According to r2SCAN+rVV10, 1T-niobium(IV) telluride in No. 164 has a D(E) averaged from about 0.2 eV below to about 0.2 eV above E$_F$ of 0.642 states/eV per atom and a mean Fermi velocity ⟨v$_F$⟩ of 4.472 10⁵ m/s.
According to revTPSS, CdSnS2 in P4mm (at 1 GPa) has a D(E) averaged from about 0.2 eV below to about 0.2 eV above E$_F$ of 0.164 states/eV per atom and a mean Fermi velocity ⟨v$_F$⟩ of 3.911 10⁵ m/s.
According to LDA, TaVN2 in P-6m2 (+2% biaxial strain in the (0001) plane) has a D(E) averaged from about 0.2 eV below to about 0.2 eV above E$_F$ of 0.149 states/eV per atom.
At the rev-vdW-DF2 level, Ru3Ir in Pmm2 (+1.5% biaxial strain in the (010) plane) shows a D(E) averaged from about 0.2 eV below to about 0.2 eV above E$_F$ of 0.821 states/eV per atom and a mean Fermi velocity ⟨v$_F$⟩ of 5.740 10⁵ m/s.
According to PW91, monoclinic Mo$_3$NbAs$_4$ in No. 6 (-0.5% biaxial strain in the (001) plane) has a D(E) averaged from about 0.2 eV below to about 0.2 eV above E$_F$ of 0.581 states/eV per atom.
At the PBE level, trigonal MoSiC$_2$ in No. 156 (-0.75% biaxial strain in the (0001) plane) shows a D(E) averaged from about 0.2 eV below to about 0.2 eV above E$_F$ of 0.439 states/eV per atom, a strain energy E$_s$ of 1.630 meV atom⁻¹ and an average in-plane stress (tensile positive) of -2.980 GPa.
According to PBEsol, hexagonal AgBC in No. 194 has a D(E) averaged from about 0.2 eV below to about 0.2 eV above E$_F$ of 0.146 states/eV per atom.
At the r2SCAN level, hexagonal Zr$_2$Ba$_2$Se$_3$Te$_3$ in No. 187 shows a D(E) averaged from about 0.2 eV below to about 0.2 eV above E$_F$ of 0.267 states/eV per atom.